* monoclinic In10GaGe (C2, no. 5): PBE formation energy 0.06 eV per atom
* trigonal Al2GaP2As (P3m1, no. 156): MACE-MPA-0 (machine-learned potential) formation energy -0.52 eV per atom
* Zr4CN3 (Cmmm): PBE (remark: doubtful: it includes the strain energy of another functional's geometry) formation energy -1.58 eV per atom
* tetragonal Ru3Ni2 (P4/mmm, no. 123): PBE (remark: doubtful) formation energy 0.16 eV per atom
* orthorhombic CuZnAlAs2 (Pmmm, no. 47): r2SCAN formation energy 0.13 eV per atom
* monoclinic ZrGeO4 (zirconium orthogermanate) (P21/c, no. 14): r2SCAN formation energy -2.67 eV per atom
* TaVWN3 (Amm2): r2SCAN formation energy -0.97 eV per atom
* trigonal ordered HgS0.5Se0.5 (P3m1, no. 156): PBE (remark: doubtful) formation energy -0.21 eV per atom